Computed values

When a neutral indium vacancy defect in ordered In0.5Al0.5O (#166) (28-atom cell) is calculated with AM05 (remark: doubtful), the net spin moment of the cell is 0.044 μB and the largest spin moment on one atom is 0.004 μB.
When boron on the carbon site in LiCoC4O4 (#215) (25% B) is calculated with SCAN, the net spin moment of the cell is 1 μB and the largest spin moment on one atom is 0.536 μB.
We ran r2SCAN0 on a neutral rubidium vacancy defect (4-fold site) in Rb4IrO4 (#12) (36-atom cell) and found that its net spin moment of the cell is 11 μB and its largest spin moment on one atom is 1.482 μB.
We ran r2SCAN+rVV10 on vanadium on the zirconium site (site 2 of 2) in Zr3Ni4Bi2Sb2 (#42) (1 in 9) and found that its net spin moment of the cell is 1 μB and its largest spin moment on one atom is 1.440 μB.
When a neutral cesium vacancy defect (11-fold site) in Cs3MnI5 (#140) (36-atom cell) is calculated with r2SCAN+rVV10, the net spin moment of the cell is 19 μB and the largest spin moment on one atom is 4.483 μB.
We ran DFT-r2SCAN on Al substituting for Pb (site 1 of 2) in KNaPb2Br6 (R3) (1 in 6) and found that its net spin moment of the cell is 1 μB and its largest spin moment on one atom is 0.376 μB.
We ran DFT-r2SCAN on a neutral O interstitial in Ba3LaRu2O9 (P63/mmc) (30-atom cell) and found that its net spin moment of the cell is 8 μB and its largest spin moment on one atom is 1.532 μB.
When Hf substituting for Nb in LaNbO4 (I41/a) (25% Hf) is calculated with DFT-PBEsol, the net spin moment of the cell is 1 μB and the largest spin moment on one atom is 0.121 μB.
We ran vdW-DF2 on phosphorus on the selenium site in NbSeI3 (#15) (1 in 8) and found that its net spin moment of the cell is 1 μB and its largest spin moment on one atom is 0.357 μB.
When selenium on the germanium site in orthorhombic copper germanate (#51) (12.5% Se) is calculated with r2SCAN-L (remark: not the ground state), the net spin moment of the cell is 8 μB and the largest spin moment on one atom is 0.660 μB.
We ran r2SCAN+rVV10 on nickel on the cadmium site in hexagonal cadmium sulphide (1 in 18) and found that its net spin moment of the cell is 2 μB and its largest spin moment on one atom is 1.416 μB.
We ran DFT-r2SCAN on a neutral P-on-In antisite (site 2 of 3) in InAlPSb (Pmm2) (24-atom cell) and found that its net spin moment of the cell is 0.000 μB and its largest spin moment on one atom is 0.000 μB.